Computed values

r2SCANh run on orthorhombic In2ScN3 (Immm) finished: calculated band gap = 1.9 eV